Computed values

Ni₃Th₉O₁₆ (P-3m1, trigonal) by r²SCAN → net spin moment 0.00 μB/atom
(As₄SeS₂)(As₄S₃)₂ (P-1, triclinic) by r²SCAN+rVV10 → net spin moment 0.00 μB/atom